formula & functional & total energy change from the initial state [eV] \\
\hline
Si: the Si(001) surface with 1 N, 2 O and 2 H added, structure 7cbcbe & r2SCAN & -1.05 \\
HfO2: polar orthorhombic HfO2 with 1 F, 1 Si and 1 H added, and 1 Hf removed, in charge state +2, structure 0478b2 & PBEsol & -0.92 \\
SiO2: α-quartz with 1 C, 1 Na and 1 O added, in charge state +1, structure 92a6f6 & PBEsol & 0.37 \\
Al2O3: α-Al2O3 with 1 O and 4 H added, in charge state +2, structure 5a8e58 & PBEsol & -1.53 \\
CdTe: CdTe with 1 As and 3 Se added, and 3 Te removed, in charge state +1, structure f78047 & PBEsol & 0.59 \\